{"formula": "acetone adsorbed on bare Ir(111)", "case": "coverage 0.98 per nm², intact", "xc": "vdW-DF2", "shortest bond from adsorbate O to surface Ir [Å]": 2.28}